* polar orthorhombic (Pca21) ZrO2 with Ga on 6.25% of the cation sites and compensating vacancies on 1.56% of the O sites, (111) film at 0% biaxial strain, one quasi-random Zr30Ga2O63 cell: r²SCAN+rVV10 density ρ 5.981 g/cm^3, effective polar-mode frequency 280 cm⁻¹
* polar orthorhombic (Pca21) Hf0.5Zr0.5O2 with Ba on 3.12% of the cation sites and compensating vacancies on 1.56% of the O sites, (001) film at 0% biaxial strain, one quasi-random Zr16Hf15BaO63 cell: r²SCAN+rVV10 density ρ 8.102 g/cm^3, effective polar-mode frequency 302 cm⁻¹
* P42/nmc tetragonal Hf$_{0.5}$Zr$_{0.5}$O$_{2}$, Mg on 3.12% of cation sites, compensating O vacancies on 1.56% of O sites, lattice-matched to the polar phase's (001) plane under 0% biaxial strain, own minimum-energy orientation, cation disorder from a single Zr$_{16}$Hf$_{15}$MgO$_{63}$ SQS: r²SCAN+rVV10 density ρ 8.023 g/cm^3
* Zr-doped t-HfO$_{2}$ (P42/nmc, 25% Zr on cation sites), no applied stress, one SQS realization with cell contents Hf$_{24}$Zr$_{8}$O$_{64}$: r²SCAN+rVV10 density ρ 9.461 g/cm^3, effective polar-mode frequency 162 cm⁻¹
* Mo2N (I41/amd), randomly placed N vacancies, 12.0 per 100 lattice sites, or 36% of the N sites: GGA-PBEsol (remark: the perfect host distorts too; even the perfect host changes shape in PBEsol, so it may not keep this structure; a cell changed shape, which a film might not allow) density ρ 9.85 g/cm^3, volume change relative to the perfect crystal with the same number of lattice sites (uncertainty at least 0.5 percentage points) -5.1 %
* monoclinic (P21/c) Hf0.5Zr0.5O2 with Y on 3.12% of the cation sites, Sc on 3.12% of the cation sites and compensating vacancies on 1.56% of the O sites, stress-free, one quasi-random Hf15Zr15YScO63 cell: r²SCAN+rVV10 density ρ 7.738 g/cm^3, effective polar-mode frequency 346 cm⁻¹
* layer-ordered wurtzite AlN with B on 16.7% of cation sites, filling one basal plane after the next adjacent one, fully relaxed Al$_{40}$B$_{8}$N$_{48}$ supercell: r²SCAN+rVV10 density ρ 3.217 g/cm^3, effective polar phonon frequency (⊥ c) 660 cm⁻¹, effective polar optical phonon frequency parallel to the c axis 644 cm⁻¹
* trigonal Ta$_{2}$N (P$\bar{3}$m1, trigonal), random substitution of tantalum by copper, 5% of Ta sites, equivalent to 3.0 per 100 total lattice sites: GGA-PBEsol density ρ 15.4 g/cm^3, volume change relative to the perfect crystal with the same number of lattice sites (uncertainty at least 0.5 percentage points) -0.6 %
* monoclinic Hf$_{0.5}$Zr$_{0.5}$O$_{2}$, space group P21/c, with Ce substituted on 6.25% of the cation sublattice, lattice-matched to the polar phase's (111) plane under 0% biaxial strain, own minimum-energy orientation, cation disorder from a single Hf$_{15}$Zr$_{15}$Ce$_{2}$O$_{64}$ SQS: r²SCAN+rVV10 (remark: the monoclinic phase is strongly distorted) density ρ 7.798 g/cm^3, effective polar-mode frequency 238 cm⁻¹
* Hf$_{0.5}$Zr$_{0.5}$O$_{2}$:Gd,Sc (P21/c monoclinic), Gd on 3.12% and Sc on 3.12% of cation sites, compensating vacancies on 1.56% of O sites, no applied stress, one SQS realization with cell contents Hf$_{15}$Zr$_{15}$GdScO$_{63}$: r²SCAN+rVV10 density ρ 7.833 g/cm^3, effective polar-mode frequency 345 cm⁻¹
* germanium-doped monoclinic ZrO$_{2}$, S.G. P21/c, 6.25% cation-site doping, 1.56% of O sites vacant and uncompensated, no applied stress, one SQS realization with cell contents Zr$_{30}$Ge$_{2}$O$_{63}$: r²SCAN+rVV10 density ρ 5.764 g/cm^3, effective polar-mode frequency 349 cm⁻¹
* polar orthorhombic (Pca21) Hf0.5Zr0.5O2 with Al on 3.12% of the cation sites, Ga on 3.12% of the cation sites and compensating vacancies on 1.56% of the O sites, stress-free, one quasi-random Hf15Zr15AlGaO63 cell: r²SCAN+rVV10 density ρ 8.031 g/cm^3, effective polar-mode frequency 290 cm⁻¹